DFT results

Q: What does GGA-PBE give for Na2YTe2F (Cmmm, no. 65)?
A: The calculated band gap is 0.9 eV.

Task: estimate the r2SCAN meta-GGA result for SnSiO4 (F-43m, no. 216).
Answer: calculated band gap 3.8 eV